Simulation summary

[r2SCAN meta-GGA] Li5PS (P4/mmm), -0.8% uniaxial strain along [001]: average strain perpendicular to the loading direction = 0.184 %
[r2SCAN meta-GGA] Si3Ge2Sn (#119), uniaxial strain ∥ [001]: -1.2%: average strain perpendicular to the loading direction = 0.341 %
[r2SCAN meta-GGA] Ga3Al2AsSb4 (R3m), -1.6% uniaxial strain along [0001]: average strain perpendicular to the loading direction = 0.336 %
[r2SCAN meta-GGA] CuO (P42/mmc), +1.2% uniaxial strain along [001]: average strain perpendicular to the loading direction = -0.527 %
[r2SCAN meta-GGA] Al2GaN3 (#164), uniaxial strain ∥ [11-20]: +2%: average strain perpendicular to the loading direction = -0.331 %
[DFT (PBEsol)] D019 GaFe3, uniaxial strain ∥ [0001]: +1.6%: average strain perpendicular to the loading direction = -0.304 %
[HSE06 hybrid DFT] Cd4MgO5 (#82), uniaxial strain ∥ [001]: -2.25%: average strain perpendicular to the loading direction = 1.015 %
[r2SCAN meta-GGA] AlIn5As6 (#156), uniaxial strain ∥ [1-100]: -0.75%: average strain perpendicular to the loading direction = 0.200 %
[DFT (PBEsol)] palladium selenate (#15), uniaxial strain ∥ [100]: +3.6%: average strain perpendicular to the loading direction = -2.136 %
[r2SCAN meta-GGA] CaC2-type yttrium dicarbide, uniaxial strain ∥ [110]: +2%: average strain perpendicular to the loading direction = -0.246 %
[r2SCAN meta-GGA] ZnIrBa2N (#123), uniaxial strain ∥ [110]: +2%: average strain perpendicular to the loading direction = -0.693 %
[r2SCAN meta-GGA] Al2Hf3B4 (#155), uniaxial strain ∥ [1-100]: -0.8%: average strain perpendicular to the loading direction = 0.219 %